First-principles data

Neutral interstitial C in Hf₃Ta₂NbC₆ [P1̄] (relative to the pure elements, supercell of 24 atoms) was studied in r2SCAN+rVV10, where its defect formation energy equals 4.74 eV.
Within PET-OMat-S (machine-learned potential), a neutral vacancy on the Se sublattice (next to 3 Cd and 3 Sn) in CdSn₃Se₄ [R3̄m] (relative to the pure elements, supercell of 32 atoms) is found to have a defect formation energy of 1.93 eV.
A neutral Pd vacancy in CoPdO3 [R-3] (40-atom cell, from the pure elements) was studied in PBEsol, where its defect formation energy equals -0.07 eV.
A neutral He interstitial defect in ScCuSnS₃ [P2₁/m] (relative to the pure elements, supercell of 36 atoms) was studied in MACE-MPA-0 (machine-learned potential), where its defect formation energy equals 0.13 eV.
Within r2SCAN+SOC, a neutral vacancy on the Sb sublattice (site 2 of 3) in Cu₁₁Sb₃ [Pm] (28-atom cell, Cu-rich growth conditions) (remark: doubtful: it includes the strain energy of another functional's geometry) is found to have a defect formation energy of 1.78 eV.
Neutral interstitial Ni in Ni₃Cu₃S₈ [R3̄m] (relative to the pure elements, supercell of 28 atoms) was studied in PET-OMat-S (machine-learned potential), where its defect formation energy equals -0.12 eV.
A neutral N interstitial in Hf4TiCrC4 [C2/m] (30-atom cell, from the pure elements) was studied in r2SCAN+SOC (remark: doubtful: it includes the strain energy of another functional's geometry), where its defect formation energy equals -3.39 eV.
Within SCAN+rVV10, a neutral Te vacancy (site 7 of 8) in V2WMoTe8 [P3m1] (48-atom cell, from the pure elements) (remark: doubtful: it includes the strain energy of another functional's geometry) is found to have a defect formation energy of 1.65 eV.
Within r2SCAN+SOC, a neutral Hf interstitial in HfZr2 [P6/mmm] (36-atom cell, Zr-rich) (remark: doubtful: it includes the strain energy of another functional's geometry) is found to have a defect formation energy of 4.72 eV.
Within r2SCAN, a neutral H interstitial defect in GeSi₁₃ [C2] (56-atom cell, Ge-rich growth conditions) (remark: doubtful: it includes the strain energy of another functional's geometry) is found to have a defect formation energy of 1.68 eV.
Within PET-OMAD-S (machine-learned potential), neutral interstitial Ga in ScCu₃Ga₂ [P6₃/mmc] (relative to the pure elements, supercell of 36 atoms) is found to have a defect formation energy of 1.30 eV.
Neutral antisite La on the Sc sublattice (site 1 of 2) in LaLuSc₂Se₆ [P3m1] (relative to the pure elements, supercell of 30 atoms) was studied in PBEsol, where its defect formation energy equals -0.92 eV.
Within MS-PBEl, neutral antisite Cu on the W sublattice (14-fold site) in W₂RuCuAl₄ [Pmm2] (relative to the pure elements, supercell of 32 atoms) (remark: doubtful: it includes the strain energy of another functional's geometry) is found to have a defect formation energy of -0.39 eV.
Neutral antisite Ni on the Ge sublattice (9-fold site) in Sc₃Ni₄Ge₄ [Immm] (relative to the pure elements, supercell of 33 atoms) was studied in r2SCAN, where its defect formation energy equals 1.72 eV.
Neutral antisite Y on the Ag sublattice in YAgS₂ [P3m1] (relative to the pure elements, supercell of 36 atoms) was studied in AM05 (remark: doubtful: it includes the strain energy of another functional's geometry), where its defect formation energy equals -1.40 eV.
A neutral Y vacancy in Y2C electride [R-3m] (36-atom cell, C-rich) was studied in r2SCAN, where its defect formation energy equals 2.70 eV.
Neutral interstitial Ti in KNaTiF₆ [P312] (relative to the pure elements, supercell of 27 atoms) was studied in PBEsol, where its defect formation energy equals 1.13 eV.
Within HSE06, a neutral F interstitial in TiMo3Te8 [Pmm2] (24-atom cell, from the pure elements) (remark: doubtful: it includes the strain energy of another functional's geometry) is found to have a defect formation energy of -2.04 eV.
A neutral vacancy on the Pd sublattice in PdCu₆ [R3̄m] (28-atom cell, Cu-rich growth conditions) was studied in r2SCAN, where its defect formation energy equals 1.10 eV.
Within r2SCAN, a neutral vacancy on the S sublattice (site 1 of 3) in a sheet of FeNb₂S₆ (relative to the pure elements, supercell of 27 atoms) (remark: doubtful) is found to have a defect formation energy of 1.88 eV.
Neutral antisite Sb on the Se sublattice (site 2 of 2) in In₄SbSe₃ [I4/mmm] (relative to the pure elements, supercell of 32 atoms) was studied in r2SCAN, where its defect formation energy equals 0.94 eV.
A neutral vacancy on the N sublattice (site 1 of 5) in Ta₅WCN₅ [Pm] (relative to the pure elements, supercell of 24 atoms) was studied in HSE06 (remark: doubtful: it includes the strain energy of another functional's geometry), where its defect formation energy equals 3.22 eV.
A neutral vacancy on the Pb sublattice in HPbSeBr [C2/m] (relative to the pure elements, supercell of 24 atoms) was studied in r2SCAN+rVV10, where its defect formation energy equals 2.69 eV.
A neutral Sc vacancy (next to 1 Al, 7 Mg and 6 Sc) in Mg5Sc6Al [Cmmm] (36-atom cell, from the pure elements) was studied in PBEsol, where its defect formation energy equals 1.45 eV.